DFT results

vacancy-ordered double perovskite PtK₂Br₆ (space group Fm3̄m) (+1.5% biaxial strain in the (001) plane) was studied in GGA-PBE, where its calculated E_g (direct) equals 0.858 eV.
rock-salt RbBr (space group Fm-3m) (at 2 GPa) was studied in PBE+SOC, where its calculated E_g (direct) equals 4.342 eV. In the lab, RbBr (NaCl structure, Fm-3m) at ambient pressure shows a band gap of 7.2 eV.
Within GGA-PBEsol, rhombohedral ordered Mg₀.₇₅Zn₀.₂₅O (space group R3̄m) (+1% uniaxial strain along [0001], other dimensions held) is found to have a calculated E_g (direct) of 3.188 eV.
trigonal ScInNP (space group P3m1) was studied in GW (G₀W₀@PBE), where its calculated E_g (direct) equals 1.695 eV.
Within DFT-LDA, chalcopyrite GaAgS₂ is found to have a calculated E_g (direct) of 0.812 eV. Measurements on it find a band gap of 2.7 eV (300 K, thermal gap).
Within GGA-PBEsol, tetragonal PbCs₂GeBr₆ (space group P4/mmm) is found to have a calculated E_g (direct) of 1.002 eV.
trigonal ordered In₀.₃₇₅Al₀.₆₂₅N (space group P3m1) (+3% uniaxial strain along [0001]) was studied in PBE0@PBE, where its calculated E_g (direct) equals 1.880 eV.
Within GW (G₀W₀@PBE), wurtzite AlSb (-0.75% uniaxial strain along [0001]) is found to have a calculated E_g (direct) of 1.466 eV. In experiments on AlSb (F-43m), the smallest direct gap is 2.22 eV (single crystal, 300 K, p-type, electroreflectance).